DFT results

Within r2SCAN ΔSCF on r2SCAN+rVV10 geometries, an N atom (in C2H6N; bonded to 2 C, and to 2 Al of the surface) of reacted Ta(NMe2)5 (split into C8H24N4Ta (on Al and N) and C2H6N (on Al)) on bare AlN(10-10) (coverage 0.59 per nm²) (remark: not checked against measurements; other products may be lower) is found to have a N 1s binding energy shift with respect to N bonded to 2 C and Ta in gaseous pentakis(dimethylamido)tantalum, average of 5 such atoms of 0.17 eV, an initial-state N 1s chemical shift relative to N bonded to 2 C and Ta in gaseous PDMAT, averaged over 5 such sites of 1.05 eV and a core-hole screening contribution to the nitrogen 1s shift relative to N bonded to 2 C and Ta in gaseous Ta(NMe2)5, mean of 5 such atoms of -0.88 eV.

An N atom (in a molecule with no bond to the surface; bonded to H and 2 C; accepting an H bond from O) of intact adsorbed HNEtMe on amorphous SiO2 with 4.1 OH per nm² (coverage 0.69 per nm²) was studied in PBEsol ΔSCF on r2SCAN+rVV10 geometries (remark: not checked against measurements; one small patch, and a learned potential made the glass; the surface is metastable, as it has a lower form; at best metastable, as a reacted form is lower), where its core-level N 1s binding-energy shift (relative to N bonded to H and 2 C in gaseous HNEtMe) equals 0.60 eV.

An N atom (bonded to 3 Si at 1.72 to 1.78 Å; 4.2 Å from the defect's centre; 0.3 Å into the amorphous Si3N4 from the interface) at a Si vacancy (charge -1; spin moment 1 μB; 3.8 Å into the Si from the interface) in a stack of Si3N4-covered Si(001) was studied in HSE06 ΔSCF (remark: atoms' shifts narrowly missed their lab check; one small model of the interface; the mean of any spin-split line; atoms move off their sites), where its N 1s binding energy shift with respect to the same atom without the defect equals -0.44 eV.

An N atom (in C6H18N3Zr; bonded to 2 C and Zr; one of 3 alike) of the adsorbed product of the step O-H* + Zr(NMe2)4 → O-Zr(NMe2)3* + HNMe2 on dimerized Ge(100) (2×1) fully covered by OH/H pairs, one per dimer, with the OH groups in line along one side of the row (adsorbate coverage of 0.78 per nm²) was studied in PBEsol ΔSCF on r2SCAN+rVV10 geometries (remark: not checked against measurements; the product may have lower forms), where its N 1s CLS (reference: N coordinated to 2 C and 1 Zr in a free Zr(NMe2)4 molecule) equals -0.30 eV.

Within PBEsol ΔSCF on r2SCAN geometries, a Hf_Si-P_Si pair in β-Si3N4 (charge -1, atom: N with 1 P at 1.62 Å, 1 Si at 1.69 Å and 1 Hf at 2.04 Å, 1.6 Å from the defect) (remark: such values missed their lab check) is found to have a N 1s XPS chemical shift vs. the equivalent site in the defect-free crystal of -0.69 eV and a N 1s core-level binding energy shift relative to the average over N sites in the perfect crystal of -0.98 eV.